| compound | case | functional | result |
|---|---|---|---|
| second intermediate of In-As bond breaking in the aqueous etching of InAs by HF (modeled with the In(OH)₂(H₂O)-AsH₂ cluster) | no further explicit waters, etchant at 1 mol/L, a path on which the metal first binds the new group; at this point: with the bond whole and a new group other than water on the metal | B3LYP-D4/C-PCM | interatomic distance r(In-As) for the bond to the departing group 2.677 Å; length of the new In-F bond 2.104 Å; angle between the newly bound group and the leaving group at the reaction center 94 deg |
| intermediate formed when H₂O₂ oxidizes the In-As bond of the InAs model cluster In(OH)₂(H₂O)-AsH₂ in water | 2 further explicit waters, etchant at 1 mol/L, multistep oxidation; at this point: with the bond whole and a new group other than water on the metal | B3LYP-D4/C-PCM | interatomic distance r(In-As) for the bond to the departing group 2.591 Å |